Computed values

According to PBE, potassium tetrachloroborate (#88) has a magnetization M of 0.00 μ_B/atom.
According to r²SCAN, K$_{3}$BAs$_{2}$ (#71) has a magnetization M of 0.00 μ_B/atom.
At the r²SCAN level, MgSbO$_{3}$(OH) (#6) shows a magnetization M of 0.00 μ_B/atom.
At the r²SCAN level, Cs2NpO4 (I4/mmm) shows a magnetization M of 0.00 μ_B/atom.